{"formula": "BaSrVO4", "sg": "Cmcm", "xc": "DFT-PBEsol", "atomic volume [Å3/atom]": 14}
{"formula": "MgSc4PdCu2", "sg": "#166", "xc": "PET-OMAD-S (machine-learned potential)", "atomic volume [Å3/atom]": 18}
{"formula": "CsHgBrI2", "sg": "P21/m", "xc": "DFT-PBEsol", "atomic volume [Å3/atom]": 45}
{"formula": "Y3PdAg2", "sg": "#164", "xc": "MACE-MPA-0 (machine-learned potential)", "atomic volume [Å3/atom]": 24}
{"formula": "BaCu3In", "sg": "I4mm", "xc": "DFT (r2SCAN)", "atomic volume [Å3/atom]": 21}
{"formula": "La4Y2C3Se3", "sg": "#12", "xc": "vdW-DF3-opt1", "atomic volume [Å3/atom]": 23}
{"formula": "Hf3Ni2Ge4", "sg": "#12", "xc": "hybrid DFT (HSE06)", "atomic volume [Å3/atom]": 16}
{"formula": "Sc2Mo2C3", "sg": "C2/m", "xc": "DFT-PBEsol", "atomic volume [Å3/atom]": 13}